Computed values

amorphous oxide of In and Ga in the atomic ratio 1:2, O atom (bonded to 2 In and 1 Ga; 2.68 Å from the defect) at an O vacancy holding one H (charge +1; as H on metal; the missing O was bonded to 4 In; nearest metals In at 2.1 Å, In at 2.2 Å, In at 2.3 Å, Ga at 3.3 Å and In at 3.6 Å) by r²SCAN (remark: not checked against measurements; a learned potential made the glass; without the cell's charged background, about 0.2 eV higher per unit of positive charge; with the core hole its sign may differ) -> initial-state O 1s binding energy relative to the average for oxygen in the defect-free film 0.04 eV, O 1s BE shift (initial state only, same atom, defective minus pristine) 0.03 eV